Relaxed structures from a DFT study of the ligand transfer F* + HCOOH → HCOO* + HF, which hands HCOO to a top Zn atom (originally bonded to 4 F and 1 O) on fluorinated wurtzite ZnO(10-10), with 11.9 F per nm²

They can include metastable forms and reference structures, such as a clean host or a free molecule. Learned potentials proposed many of the starting structures, and made any amorphous part.

A slab (CF32H2O50Zn64), relaxed in r2SCAN+rVV10 with the first 72 atoms held:
149
Lattice="12.232 0 0 -5.4269 10.9622 0 0 0 27.5" pbc="T T F"
F 7.604 2.604 6
F 3.189 5.344 6
F -1.225 8.085 6
F 6.592 10.825 6
F 5.708 0.108 6.566
F 1.293 2.848 6.566
F 9.11 5.589 6.566
F 4.696 8.329 6.566
Zn 0.763 1.065 7.164
Zn 8.58 3.806 7.164
Zn 4.166 6.546 7.164
Zn -0.249 9.287 7.164
Zn 6.806 1.475 7.353
Zn 2.391 4.216 7.353
Zn -2.023 6.957 7.353
Zn 5.794 9.697 7.353
O 2.419 0.333 7.753
O 10.237 3.073 7.753
O 5.822 5.814 7.753
O 1.407 8.554 7.753
F 8.484 0.379 7.923
F 4.069 3.119 7.923
F -0.345 5.86 7.923
F 7.472 8.6 7.923
O 11.643 0.29 8.563
Zn 10.093 1.431 8.645
O 7.228 3.031 8.563
Zn 5.678 4.171 8.645
O 2.813 5.771 8.563
Zn 1.264 6.912 8.645
O -1.601 8.512 8.563
Zn -3.151 9.652 8.645
Zn 3.641 1.34 8.679
Zn -0.774 4.081 8.679
Zn 7.043 6.822 8.679
Zn 2.629 9.562 8.679
F 5.519 0.695 8.988
F 1.105 3.436 8.988
F 8.922 6.176 8.988
F 4.507 8.917 8.988
Zn 12.2 0.006 10.413
Zn 7.785 2.747 10.413
Zn 3.371 5.487 10.413
Zn -1.044 8.228 10.413
O 9.46 1.704 10.505
O 5.045 4.444 10.505
O 0.63 7.185 10.505
O -3.784 9.925 10.505
O 3.331 1.725 10.573
O -1.083 4.466 10.573
O 6.734 7.206 10.573
O 2.319 9.947 10.573
Zn 6.114 0.017 10.766
Zn 1.699 2.757 10.766
Zn -2.716 5.498 10.766
Zn 5.102 8.238 10.766
Zn 9.171 0.023 11.44
Zn 10.832 2.724 11.447
Zn 4.756 2.763 11.44
Zn 0.342 5.504 11.44
Zn 6.417 5.465 11.447
Zn -4.073 8.244 11.44
Zn 2.002 8.205 11.447
Zn -2.412 10.946 11.447
O 0.27 1.677 11.48
O 6.446 1.766 11.519
O 8.087 4.417 11.48
O 2.031 4.507 11.519
O -2.384 7.247 11.519
O 3.673 7.158 11.48
O -0.742 9.898 11.48
O 5.433 9.988 11.519
O 8.659 0.391 13.308
Zn 0.795 1.295 13.33
O 10.302 3.035 13.344
O 4.258 3.127 13.326
Zn 8.611 4.058 13.345
O 5.889 5.767 13.342
O -0.147 5.866 13.315
Zn 4.21 6.807 13.346
O 1.468 8.517 13.342
O 7.642 8.617 13.302
Zn -0.211 9.555 13.345
O 2.495 0.295 13.35
Zn 6.976 1.413 13.381
Zn 2.582 4.162 13.38
Zn -1.824 6.883 13.364
Zn 5.964 9.634 13.377
Zn -0.476 4.106 14.041
Zn 7.313 6.864 14.035
Zn 3.906 1.393 14.096
Zn 2.899 9.601 14.053
O 5.542 0.341 14.218
O 1.147 3.044 14.162
O 8.952 5.83 14.176
O 4.537 8.564 14.21
O 11.676 0.33 14.349
O 7.266 3.073 14.347
O 2.88 5.819 14.341
O -1.582 8.56 14.309
Zn 9.995 1.368 14.419
Zn 1.202 6.84 14.427
Zn -3.256 9.589 14.407
Zn 5.585 4.115 14.454
F -1.115 4.776 15.813
F 6.723 7.52 15.829
F 2.31 10.27 15.838
F 3.327 2.019 15.929
Zn 1.416 2.67 16.057
Zn 9.242 5.446 16.054
Zn 4.828 8.159 16.099
Zn -0.961 8.295 16.149
Zn 0.423 10.931 16.114
Zn 0.075 0.043 16.201
Zn 7.891 2.769 16.206
O 9.457 1.633 16.277
O 5.057 4.417 16.305
Zn 3.463 5.502 16.252
O 0.594 7.183 16.254
O -3.806 9.85 16.265
F 1.642 4.574 16.478
F 6.25 1.742 16.861
F -2.552 7.21 16.865
F 5.279 9.93 16.89
O 0.271 1.683 17.1
O 8.126 4.417 17.066
O 3.603 7.194 17.056
O -0.768 9.911 17.073
Zn 0.141 5.597 17.388
Zn 9.036 0.07 17.475
Zn 7.991 8.278 17.454
Zn 10.816 2.414 17.645
Zn 4.59 2.878 17.575
Zn 1.944 7.921 17.627
Zn -2.45 10.568 17.639
Zn 6.455 5.118 17.654
F -0.825 4.176 18.26
F 6.917 6.911 18.265
F 2.49 9.685 18.27
F 3.576 1.314 18.411
O 3.143 4.108 18.486
F 9.887 1.177 18.82
F 5.806 3.738 18.843
F 1.053 6.608 18.786
F -3.437 9.393 18.824
C 2.536 3.944 19.546
H 2.829 2.095 19.606
H 2.05 4.784 20.05
O 2.396 2.808 20.153
